First-principles data

At the rev-vdW-DF2 level, Cl on Se's site beside Cl on Se's site in the same plane in free-standing monolayer 2H-WSe2 (remark: a lower bound, as the guest's own compounds aren't counted; not checked against measurements) shows an E^f(q = 0) at the W-rich limit, Cl chemical potential set by gaseous Cl$_{2}$ of 0.18 eV and an E^f(q = 0) at the Se-rich limit, Cl chemical potential set by gaseous Cl$_{2}$ of 1.66 eV.

At the transition-state theory on HSE06-D3(BJ)//r2SCAN+rVV10 level, tetrakis(dimethylamido)hafnium adsorbed on a full inhibitor layer of (dimethylamino)trimethylsilane (bound by SiMe3(NMe2) + H* → SiC3H9* + C2H7N; 2.7 per nm²) on amorphous WO$_{3}$ slab with a surface OH density of 4.1 per nm², modeling the native oxide on tungsten (supercell area 1.46 nm², p$_{gas}$ = 10 Pa) (remark: not checked against measurements; one patch of a glass that a learned potential made; with estimated vibrations) shows a base-10 logarithm of the equilibrium fractional coverage of the intact adsorbate at 250 °C, without reactions of -8.8.

According to DFT-r2SCAN, silica (P3$_{1}$21) (low-quartz structure, shear plane (0001), shear direction [$\bar{1}$2$\bar{1}$0], all other stresses zero) (remark: the indices depend on the axes' setting, which may be turned 180° about c from the usual one) has a strain energy at 1.4% shear strain of 0.4 meV atom⁻¹, a strain energy at 3.5% shear strain of 2.5 meV atom⁻¹, a strain energy at 7% shear strain of 9.7 meV atom⁻¹ and a strain energy at 10.5% shear strain of 21.7 meV atom⁻¹.

According to optB88-vdW//rev-vdW-DF2, the reaction MoH2(EtCp)2* → MoH(EtCp)2* + H* on Mo(110) (remark: the same calculation in rev-vdW-DF2 missed its lab check; it probably has a faster way to split) has an activation energy from the adsorbed reactant of 0.16 eV and an apparent activation barrier, referenced to the gas-phase reactant of -4.43 eV.

At the RPBE//r2SCAN+rVV10 level, Si(100)-(2×1), with one H on each dimer atom, after adsorbing 1.7 HCl per nm² (1.18 nm² cell) (remark: a rebuilt layer, which a real surface needn't reach; r2SCAN+rVV10 missed its lab check on level shifts) shows a modification-induced vacuum level shift, measured against the potential deep inside the slab of 0.36 eV.

According to ωB97M-V//ωB97X-D3(BJ), the gas-phase reaction Si(CH3)3(OCH3) + Si(NH2)(OSiH3)3 → Si(CH3)3(NH2) + Si(OCH3)(OSiH3)3 (second reactant: a molecular model of an amino group on oxide; surface modeled: silicon oxynitride) (remark: not checked against measurements) has a Δ‡H at 298 K (singlet PES, referenced to separated reactants) of 74.1 kJ mol⁻¹.

According to PBEsol ΔSCF on HSE06 geometries, an Al atom (bonded to 4 O at 1.74 to 1.76 Å; 4.3 Å into the amorphous Al2O3 from the interface) in a stack of amorphous Al$_{2}$O$_{3}$ on an amorphous In$_{3}$GaZn$_{2}$O$_{8}$ substrate (remark: atoms' shifts narrowly missed their lab check; one small model of the interface; the frozen core made Al's shifts 12% off in test molecules) has a core-level shift (CLS) of Al 2p from its mean binding energy at interior sites of the amorphous Al$_{2}$O$_{3}$ of -0.45 eV, a ΔE$_{B}$(Al 2p, initial state) relative to the amorphous Al$_{2}$O$_{3}$ interior mean of -0.54 eV and a final-state contribution to the Al 2p core-level shift relative to the mean line inside the amorphous Al$_{2}$O$_{3}$ of 0.09 eV.

According to r2SCAN+rVV10, bis(cyclopentadienyl)ruthenium adsorbed on a full inhibitor layer of acetic acid (bound by AcOH → C2H3O2* + ½ H2; 7.6 per nm²), less one molecule per cell, on bare Ru(0001) slab (1.57 nm² surface unit cell) (remark: not checked against measurements) has a ΔE$_{ads}$ for the molecularly adsorbed state (negative = stable) of -0.51 eV.

According to HSE06 on r2SCAN+rVV10 geometries, antipolar orthorhombic (Pbca) HfO$_{2}$ doped with 6.25 cat.% In, charge-compensated by oxygen vacancies on 1.56% of the O sites (σ = 0, single SQS configuration, Hf$_{30}$In$_{2}$O$_{63}$) (remark: not checked against measurements) has an energy relative to the polar orthorhombic Pca2_1 phase of -7.4 meV per formula unit.

At the transition-state theory on ωB97M-V//r2SCAN+rVV10 with a CCSD(T) cluster correction level, the reaction SiH3Cl(g) → SiH3* + Cl* (dissociative adsorption; SiH3 goes to the Ge atom and Cl to the Si atom) at the two atoms of one dimer (bare Si and bare Ge) on otherwise H-covered Si(001)-2×1 (2.36 nm² cell) (remark: r2SCAN+rVV10 missed its lab check on barriers) shows a log₁₀ of the rate of crossing the barrier from the gas, per free site, in s⁻¹, at p = 1 Torr and T = 400 °C of 2.4, a log₁₀ of the rate of crossing the barrier from the gas, per free site, in s⁻¹, at p = 1 Torr and T = 600 °C of 2.4, a log₁₀ of the rate of crossing the barrier from the gas, per free site, in s⁻¹, at p = 1 Torr and T = 800 °C of 2.3, a log₁₀ of the rate of crossing the barrier from the gas, per free site, in s⁻¹, at p = 1 Torr and T = 1000 °C of 2.4, a log10 of the rate constant in s⁻¹ from the adsorbed state at 400 °C of 9.7 and a log10 of the rate constant in s⁻¹ from the adsorbed state at 600 °C of 10.2.

According to DFT (LDA), a 5-layer stack of MoS2 in AbA BcB CaC AbA BaB stacking (sites lettered from the bottom, anions in capitals) (remark: not checked against measurements) has an interplanar spacing across the van der Waals gap between layers 1 and 2 from the bottom of 2.893 Å, an interplanar spacing across the van der Waals gap between layers 2 and 3 from the bottom of 2.896 Å, an interplanar spacing across the van der Waals gap between layers 3 and 4 from the bottom of 2.896 Å and an interplanar spacing across the van der Waals gap between layers 4 and 5 from the bottom of 2.925 Å.

At the rev-vdW-DF2 level, the reaction Mo(N(CH3)2)2(NH3)* → Mo(N(CH3)2)2* + NH3* on Mo/N-terminated β-Mo2N(001) shows a Mo-N bond length in the transition state (breaking bond) of 4.34 Å, a TS imaginary mode frequency with a frozen slab (absolute value) of 44 cm^-1, a total net Bader charge of the adsorbed species in the TS geometry of -0.47 e and a ΔZPE‡ (forward) of -0.09 eV.

At the HSE06 on r2SCAN geometries level, a Zn atom (bonded to 5 O; to 4 O without the defect; 3.84 Å from the defect) at an O vacancy (charge 0; the missing O was bonded to 1 In, 1 Ga and 1 Zn; nearest metals Ga at 1.4 Å, Zn at 1.5 Å, In at 2.8 Å, Ga at 3.3 Å and Zn at 3.5 Å) in amorphous In-Ga-Zn-O (In:Ga:Zn = 1:1:4) (remark: such values missed their lab check; a learned potential made the glass) shows a nuclear quadrupole coupling constant C_Q of ⁶⁷Zn of 15.2 MHz.

According to rev-vdW-DF2 on r2SCAN+rVV10 geometries, one Kr atom in amorphous Si$_{3}$N$_{4}$ network (lowest-energy solute site in one amorphous cell, centred 2.68 Å from the nearest atom of the solute-free host, minimum solute–host separation r(Kr–Si) = 2.77 Å) (remark: not checked against measurements; a learned potential made the glass) has an insertion energy (from the gas phase, negative when bound) of 1.63 eV.

According to r2SCAN on r2SCAN+rVV10 geometries, a surface Al atom (bonded to 4 O and F, and to O of the adsorbate; 1.7 Å below the adsorbate-free surface's top heavy atom) beside intact adsorbed acetic acid on amorphous Al2O3 with 7.2 F per nm² (coverage 0.90 per nm²) (remark: one small patch, and a learned potential made the glass; the surface is metastable, as it has a lower form) has a Q$_{Bader}$ of Al (ground state) of 2.53 e and a final-state partial charge on Al from Bader analysis, including the charge of the core hole of 3.00 e.

According to scalar-relativistic Hartree-Fock, an isolated pair of neutral Sc and Zn atoms (lowest electronic state found, head-on collision, by centre-of-mass energy) (remark: not checked against measurements) has an apsis of the collision at 3000 eV of 0.3538 Å.

According to r2SCAN+rVV10, HF precursor or reactant on an unpassivated monoclinic ZrO$_{2}$($\bar{1}$11) surface (associative (non-dissociative) adsorption at 0.75 nm⁻²) (remark: not checked against measurements; at best metastable, as a reacted form is lower in r2SCAN+rVV10) has an adsorption energy, defined as E(adsorbate/surface) − E(surface) − E(free adsorbate) of -0.43 eV.

According to rev-vdW-DF2, CH$_{3}$NCH$_{2}$ on Al/Ir-terminated IrAl(110) has a vibrational zero-point energy change accompanying adsorption of 0.07 eV, a net QTAIM charge on the adsorbate of -0.76 e, a work function change upon adsorption at one adsorbate per 1.02 nm² of -0.52 eV and an ω$_{max}$ of the adsorbate (harmonic) of 2980 cm^-1.

At the r2SCAN+rVV10 level, SiMe3Cl adsorbed on hydroxylated monoclinic HfO2(-111), with 2.3 terminal OH, 2.3 bridging OH and 2.3 H2O per nm² (coverage 0.76 per nm², intact) (remark: not checked against measurements) shows an adsorption energy, defined as E(adsorbate/surface) − E(surface) − E(free adsorbate) of -0.68 eV.

According to B2GP-PLYP-D3(BJ)//ωB97X-D3(BJ), gaseous IrS⁻ (triplet, anion of: iridium monosulfide) (remark: the singlet is spin-contaminated, so the true gap is probably about twice this) has an electronic energy difference (singlet minus triplet) of 0.14 eV.

At the DFT-PBEsol level, polar orthorhombic (Pca21) HfO2 with Sc on 3.12% of the cation sites and H on 1.56% of the anion sites (stress-free, one quasi-random Hf31ScO63H cell) shows a one third of the trace of the static dielectric tensor at fixed strain of 22.1, a static dielectric constant for E ∥ a (long axis), clamped cell of 19.7, an ε$_{22}$^S (static) of 24.2 and a polar-axis (c) static dielectric constant, strain-clamped of 22.3.

According to PBE0-D3(BJ)//ωB97X-D3(BJ), the gas-phase dissociation GaH2(NMe2) → GaH2 + NMe2 (remark: not checked against measurements) has a bond dissociation energy (BDE) at 0 K of 3.29 eV.

According to ωB97M-V//ωB97X-D3(BJ), gaseous ZnCl(OtBu) (name: (tert-butoxo)chlorozinc) has an O 2p character of the vertically ionized orbital of 71 %, a C 2p character of the vertically ionized orbital of 18 % and an rms radius of the orbital vacated by ionization without geometry relaxation of 1.5 Å.

According to LAK on r2SCAN geometries, an In atom (neighbours O at 2.14, 2.16, 2.18, 2.19, 2.27 and 2.28 Å; nearest metal Zn at 3.24 Å; 4.91 Å from the defect) at an O vacancy (charge +1; the missing O was bonded to 3 In; nearest metals In at 2.1 Å, In at 2.3 Å, In at 3.0 Å, Zn at 3.4 Å and Zn at 3.4 Å) in amorphous In-Ga-Zn-O (In:Ga:Zn = 3:1:2) (remark: a learned potential made the glass; it may ionize in a larger cell; this form is never the stable one in HSE06) has a site-projected s spin magnetisation (PAW sphere) of 0.003 electrons, a p-orbital spin population in the atom's PAW sphere of 0.001 electrons and a d component of the site-projected spin magnetisation (PAW sphere) of 0.001 electrons.

At the a mean-field microkinetic model on rev-vdW-DF2 (worse than guessing on published processes) level, the thermal ALD cycle CoH(PF$_{3}$)$_{4}$ → purge → Si$_{2}$Cl$_{6}$ → purge → H$_{2}$ → purge for CoSi on the Co/Si-terminated (100) surface of CoSi (doses: 10 Pa for 2 s then 100 Pa for 10 s then 100 Pa for 10 s, with 5 s purges) (remark: this model missed its lab check; growth from the precursor alone may be false; no growth of CoSi, with solid CoP favoured; that may be false, as this functional puts deposition too far uphill; not yet steady) shows a net growth per cycle (GPC) of Co at 100 °C of 0.00 atoms/nm² and a net growth per cycle (GPC) of Si at 100 °C of 0.029 atoms/nm².

At the DFT-HSE06 level, the titanium carbide Ti$_{8}$C$_{5}$ (R$\bar{3}$m) (at the r2SCAN equilibrium geometry) shows a Fermi velocity averaged over the Fermi surface of 3.41 ×10⁵ m/s.

At the LAK + Landauer transport level, the fcc Cu Σ9[1$\bar{1}$0](11 11 $\bar{1}$)/($\bar{1}$$\bar{1}$1) ATGB (remark: the same calculation in r2SCAN missed its lab check) shows a specific resistance (resistance × area) of 0.240 fΩ m², a ⟨R⟩ for electrons impinging from the (11 11 $\bar{1}$) grain of 23.4 %, a ⟨R⟩ for electrons impinging from the ($\bar{1}$$\bar{1}$1) grain of 19.7 % and a Landauer conductance per unit cross-sectional area of 0.8969 ×10¹⁵ S/m².

According to r2SCAN ΔSCF, the H-H pair (H$_\text{i}$–H$_\text{i}$) in CuAu-I ordered InGaAs$_{2}$ (P$\bar{4}$m2) (In and Ga in alternate (001) planes (the real alloy is mostly random), charge 0, atom: Ga with 4 As at 2.46 to 2.48 Å, 5.1 Å from the defect) (remark: such values missed their lab check, which had only other elements; one k-point can split like atoms by about 0.3 eV) has a Ga 2p binding energy shift with respect to the pristine bulk of -0.04 eV, a Ga 2p initial-state CLS vs. defect-free bulk of -0.04 eV and a final-state relaxation contribution to the Ga 2p BE shift from the perfect-lattice value of 0.00 eV.

According to HSE06 band edges on the r2SCAN+rVV10 line-up, a ferroelectric Pca2_1 Hf$_{0.5}$Zr$_{0.5}$O$_{2}$(001) film sandwiched between Ti-terminated TiN(111) electrodes under short-circuit conditions (single-domain ordered alloy with 8 cation layers, abrupt contacts to rock-salt TiN strained to the film's lattice, zero of polarization at cubic fluorite, polarized away from the top contact, where 1/2 O is added per outermost cation) (remark: this method missed its lab check; the film became distorted at an interface) has a Schottky barrier for electrons Φ$_{Bn}$ (P away from the contact) of 1.09 eV, a Φ$_{n}$ (P pointing toward the interface) of 0.95 eV, a Schottky barrier for holes Φ$_{Bp}$ (P away from the contact) of 4.66 eV and a Φ$_{p}$ (P pointing toward the interface) of 4.80 eV.

According to DFT-HSE06, Ta on Zr's site in HfZrO4 (P-1) (an ordered alloy) (remark: spin-orbit coupling matters here, and is left out; less sure for a partly filled d or f shell; the host's gap may be too narrow; this method missed its lab check) has a transition level ε(+/0) measured from the VBM of 4.61 eV, a transition level ε(+/0) measured down from the CBM of 0.84 eV, a transition level ε(0/−) measured from the VBM of 5.16 eV and a transition level ε(0/−) measured down from the CBM of 0.29 eV.

At the ωB97M-V//r2SCAN+rVV10 level, the reaction ZrCl3* + F* + HCl(g) → ZrCl4* + HF(g) at the added Zr atom (originally bonded to 6 F) on β-ZrF$_{4}$(100) plus one ZrF$_{4}$ formula unit (surface unit cell of 1.54 nm²) (remark: not checked against measurements; a state may be metastable) shows a ligand uptake energy (negative = exothermic) of 0.57 eV.

According to r2SCAN+rVV10, a rhombohedrally stacked H-MoTe$_{2}$ bilayer (AbA/BcB from bottom to top) (stacking listed bottom to top, anions in uppercase, under an out-of-plane electric field D/ε0, positive pointing up, fixed atomic positions) (remark: not checked against measurements) has an out-of-plane electronic polarizability per unit area divided by ε_0 (slope of potential step vs. field) of 12.56 Å.